DFT results

Q: What does SCAN give for Ti$_{4}$C$_{5}$ in No. 87?
A: The density of states within about 0.2 eV of the Fermi level is 0.346 states/eV per atom.

Task: estimate the DFT-PBEsol result for Mn$_{3}$Nb$_{2}$Ti in No. 123 (+1% uniaxial deformation along [100]).
Answer: density of states within about 0.2 eV of the Fermi level 0.721 states/eV per atom, spin polarisation near the Fermi level -12.12 %, largest spin moment on one atom 0.156 μB, energy relative to the unstrained cell 1.468 meV/atom and uniaxial stress, positive in tension 3.483 GPa

Q: What does DFT-HSE06 give for WC-type ruthenium monoboride ((10$\bar{1}$0) biaxial strain, ε = -1%)?
A: The density of states within about 0.2 eV of the Fermi level is 0.200 states/eV per atom, the mean Fermi velocity is 8.870 10⁵ m/s, the energy relative to the unstrained cell is 4.803 meV/atom and the mean in-plane stress, positive in tension is -7.859 GPa.

Task: estimate the r²SCAN+D3(BJ)-ATM result for TiAlO3 in R-3 ((0001)-plane biaxial strain: -0.5%).
Answer: density of states within about 0.2 eV of the Fermi level 0.381 states/eV per atom, spin polarisation near the Fermi level 100 %, largest spin moment on one atom 0.725 μB, energy relative to the unstrained cell 0.662 meV/atom and mean in-plane stress, positive in tension -2.320 GPa

Task: estimate the DFT (LDA) result for Pd$_{5}$Ti$_{3}$ in No. 123.
Answer: density of states within about 0.2 eV of the Fermi level 0.716 states/eV per atom

Task: estimate the WC result for Cu$_{2}$CdBaP$_{2}$ in No. 164.
Answer: density of states within about 0.2 eV of the Fermi level 0.159 states/eV per atom

Q: What does HISS give for Ir$_{2}$Mo in No. 63?
A: The density of states within about 0.2 eV of the Fermi level is 0.411 states/eV per atom.

Task: estimate the HSE12 result for Mo3Au2 in I4/mmm.
Answer: density of states within about 0.2 eV of the Fermi level 0.390 states/eV per atom

Q: What does DFT (LDA) give for PdTa$_{3}$ in No. 223?
A: The density of states within about 0.2 eV of the Fermi level is 1.061 states/eV per atom, the shear modulus (Hill average) is 97.55 GPa, the Young's modulus (Hill average) is 257.1 GPa, the elastic constant C11 is 450.2 GPa, the elastic constant C12 is 127.8 GPa and the elastic constant C44 is 68.84 GPa.

Task: estimate the DFT-PBEsol result for Cu$_{2}$YGeP in No. 107.
Answer: density of states within about 0.2 eV of the Fermi level 0.448 states/eV per atom, Drude plasma energy (mean over directions) 5.009 eV, Drude plasma energy (in the basal plane) 4.235 eV, Drude plasma energy (along c) 6.277 eV, resistivity times mean free path, ρλ (mean over directions) 11.25 10⁻¹⁶ Ω m² and resistivity times mean free path, ρλ (in the basal plane) 17.39 10⁻¹⁶ Ω m²

Q: What does DFT (LDA) give for TiCo2ZnGe2 in P-3m1 (on the lattice of ScCo2ZnGe2)?
A: The density of states within about 0.2 eV of the Fermi level is 0.767 states/eV per atom.

Q: What does HSEsol give for ZnAuZr in No. 194?
A: The density of states within about 0.2 eV of the Fermi level is 0.421 states/eV per atom.